Simulation summary

transition-state theory on r2SCAN+rVV10 predicts that MoO2Cl2 adsorbed on a full inhibitor layer of pyridine (bound by pyridine → pyridine*; 2.1 per nm²), less one molecule per cell, on amorphous SiO2 with 4.1 OH/nm² (1.45 nm² surface unit cell) (remark: not checked against measurements; one patch of a glass that a learned potential made; the slab has a lower form; with estimated vibrations) has an Arrhenius activation energy for molecular desorption (400 °C) of 0.95 eV, a log10 of the desorption prefactor of the molecularly adsorbed species in s⁻¹ at 400 °C of 17.3, a log10 of the molecular desorption rate constant in s⁻¹ at 250 °C of 8.1, a log10 of the molecular desorption rate constant in s⁻¹ at 400 °C of 10.2 and a log10 of the molecular desorption rate constant in s⁻¹ at 550 °C of 11.5.